{"compound": "amorphous InGaZnO4 (a-InGaZnO4)", "system": "Ga atom (bonded to 4 O; 3.52 Å from the defect) at an O vacancy (charge 0; the missing O was bonded to 1 Ga and 2 Zn; nearest metals Zn at 1.8 Å, Zn at 2.4 Å, Ga at 3.5 Å, Zn at 3.6 Å and Zn at 3.6 Å)", "method": "LAK on r2SCAN geometries", "remark": "such values missed their lab check; a learned potential made the glass; it may ionize in a larger cell; includes a lasting rearrangement of the glass", "NQCC C_Q for Ga-71 [MHz]": 8.2}